* chalcopyrite AlCuTe$_2$, gap: HSE06, wavelength: 1550, thickness: 500: r²SCAN with independent particles and HSE06's gap, at long wavelengths n(0) (IPA) 2.82, zero-frequency birefringence at the independent-particle level 0.012; vs measured: refractive index = 3.3 (chalcopyrite)
* hexagonal Li2O2 (P63/mmc), gap: HSE06, wavelength: 589, thickness: 500: r²SCAN with independent particles and HSE06's gap, at long wavelengths n(0) (IPA) 1.64, zero-frequency birefringence at the independent-particle level 0.323
* Ti$_3$GeO$_8$ (C222, orthorhombic), gap: HSE06, wavelength: 589, thickness: 500: r²SCAN with independent particles and HSE06's gap, at long wavelengths n(0) (IPA) 2.199, zero-frequency birefringence at the independent-particle level 0.012
* Ag2SnTe2Se (Cmc21), gap: G0W0, wavelength: 248, thickness: 500: r²SCAN with independent particles and G0W0's gap, at long wavelengths n(0) (IPA) 3.49, zero-frequency birefringence at the independent-particle level 0.223
* W$_2$V$_3$Mn$_3$Li$_4$O$_{16}$ (Cm, monoclinic), gap: own, wavelength: 589, thickness: 500: r²SCAN+U with independent particles and r²SCAN+U's gap, at long wavelengths n(0) (IPA) 2.46, zero-frequency birefringence at the independent-particle level 0.232
* CdTi2O5 (Cmcm), gap: HSE06, wavelength: 589, thickness: 500: r²SCAN with independent particles and HSE06's gap, at long wavelengths n(0) (IPA) 1.91, zero-frequency birefringence at the independent-particle level 0.162
* BeCd$_4$Te$_5$ (I-4, tetragonal), gap: HSE06, wavelength: 589, thickness: 30: r²SCAN with independent particles and HSE06's gap, at long wavelengths n(0) (IPA) 2.68, zero-frequency birefringence at the independent-particle level 0.013
* Sr4Ta6O19 (I23), gap: HSE06, wavelength: 589, thickness: 500: r²SCAN with independent particles and HSE06's gap, at long wavelengths n(0) (IPA) 1.99, zero-frequency birefringence at the independent-particle level 0.000
* AlGa$_3$Sb$_4$ (P-43m, cubic), gap: own, wavelength: 589, thickness: 500: r²SCAN+rVV10 with independent particles and r²SCAN+rVV10's gap, at long wavelengths n(0) (IPA) 3.73, zero-frequency birefringence at the independent-particle level 0.000
* Sn$_3$SrS$_4$ (R3m, rhombohedral), gap: HSE06, wavelength: 589, thickness: 500: r²SCAN with independent particles and HSE06's gap, at long wavelengths n(0) (IPA) 3.04, zero-frequency birefringence at the independent-particle level 0.046
* InYBa$_2$Te$_5$ (Cmc2$_1$, orthorhombic), gap: HSE06, wavelength: 750, thickness: 500: r²SCAN with independent particles and HSE06's gap, at long wavelengths n(0) (IPA) 2.70, zero-frequency birefringence at the independent-particle level 0.120
* BeCdS$_2$ (Pna2$_1$, orthorhombic), gap: HSE06, wavelength: 589, thickness: 500: r²SCAN with independent particles and HSE06's gap, at long wavelengths n(0) (IPA) 2.29, zero-frequency birefringence at the independent-particle level 0.048